In7P5S3 (space group R3m), light: lamp, lifetime: 1, gap: HSE06, bands: semilocal / HSE06, with r2SCAN's spin-orbit correction / theoretical band gap Eg in the photovoltaic cell 1.51 eV
Sr8ScAl3Ru4O24 (space group Pm-3m, no. 221) / r²SCAN / average volume per atom 11.7 Å³/atom